{"compound": "YPdBi2", "space_group": "#129", "system": "(100) surface, 9.2 Å film", "method": "vdW-DF3-opt2", "remark": "doubtful", "density of states within about 0.2 eV of the Fermi energy [states/eV per atom]": 0.522}
{"compound": "V2AuS4", "space_group": "Imm2", "system": "(110) surface, 15.3 Å film", "method": "DFT-r2SCAN", "density of states within about 0.2 eV of the Fermi energy [states/eV per atom]": 0.323}
{"compound": "CeNi2Si2", "space_group": "#139", "method": "DFT-HSE06", "density of states within about 0.2 eV of the Fermi energy [states/eV per atom]": 0.561}
{"compound": "MgScPd4Ga2", "space_group": "#166", "system": "(10-10) surface, 6.4 Å film", "method": "DFT-HSE06", "density of states within about 0.2 eV of the Fermi energy [states/eV per atom]": 0.383}